{"formula": "cubic Y2O3", "case": "complex of Si on the Y site and Hf on the Y site (SiY–HfY), charge state 0, at the Y site coordinated by 6 O at 2.25–2.33 Å", "xc": "r2SCAN meta-GGA", "remark": "such values missed their lab check, which had only other elements", "Y 3d EB(defective) − EB(pristine) in the initial-state picture for an atom 3.1 Å from the defect centre [eV]": 0.31, "Y 3d EB(defective) − EB(pristine) in the initial-state picture for an atom 4.0 Å from the defect centre [eV]": 0.27, "Y 3d EB(defective) − EB(pristine) in the initial-state picture for an atom 4.4 Å from the defect centre [eV]": 0.00, "Y 3d EB(defective) − EB(pristine) in the initial-state picture for an atom 4.5 Å from the defect centre [eV]": 0.23, "Y 3d EB(defective) − EB(pristine) in the initial-state picture for an atom 4.8 Å from the defect centre [eV]": 0.08}